HSE06 predicts that ZnHfMg [I4mm] has a Debye temperature from elastic wave velocities of 295.3 K.